Simulation summary

| formula | space group | theory | calculated E_g (direct) [eV] |
|---|---|---|---|
| ordered AlP₀.₅Sb₀.₅ | #115 | HSE03 | 1.083 |